* ScAl (No. 221), free-standing [110] nanowire (d = 0.78 nm), 12 atoms per repeat, as Al6Sc6, 300 K, current along the wire: PBEsol on rescaled r2SCAN geometries (remark: not checked against measurements) ballistic conductance for a Fermi level shift of -0.2 eV 1.06 G₀, ballistic conductance for a Fermi level shift of -0.1 eV 1.62 G₀, ballistic conductance for a Fermi level shift of +0.1 eV 1.58 G₀, ballistic conductance for a Fermi level shift of +0.2 eV 1.70 G₀